Simulation summary

amorphous Al94Si6 oxynitride with 28% N by r2SCAN with HSE06's shift (remark: a learned potential made the glass) => calculated Tauc gap 4.742 eV, real part of the refractive index at 633 nm 1.787